According to r2SCAN+rVV10, AlPt₂La₂ (space group Immm) (remark: doubtful: it includes the strain energy of another functional's geometry) has a heat of formation of -1.12 eV atom⁻¹. At the HSE level, Mg6CdZnSe8 (space group P4/mmm) shows a heat of formation of -1.19 eV atom⁻¹. At the HSE level, ZnCd₅Te₂S₂Se₂ (space group Cm) shows a heat of formation of -0.70 eV atom⁻¹. According to GGA-PBEsol, Ni₂NbSi₃ (space group P-4m2) has a heat of formation of -0.42 eV atom⁻¹. According to SevenNet-0 (machine-learned potential), InNiAu₂Cu (space group P3m1) has a heat of formation of 0.08 eV atom⁻¹. According to optPBE-vdW, GaCuBaGe₂ (space group I-4m2) has a heat of formation of -0.37 eV atom⁻¹. At the HSE level, potassium tin tribromide (KSnBr₃) (space group R3c) shows a heat of formation of -1.30 eV atom⁻¹. At the OFR2 level, Mo₂W₂NbTa₃ (space group Pmm2) (remark: doubtful: it includes the strain energy of another functional's geometry) shows a heat of formation of -0.13 eV atom⁻¹. At the SCAN level, ScYSeS (space group Pm) (remark: doubtful: it includes the strain energy of another functional's geometry) shows a heat of formation of -2.03 eV atom⁻¹. According to WC, Al₆RhSr (space group P4/mmm) has a heat of formation of -0.43 eV atom⁻¹. At the HSE level, TiWC₂ (space group Amm2) (remark: doubtful: it includes the strain energy of another functional's geometry) shows a heat of formation of -0.20 eV atom⁻¹. At the SevenNet-0 (machine-learned potential) level, La2CuSi (space group Amm2) shows a heat of formation of -0.50 eV atom⁻¹.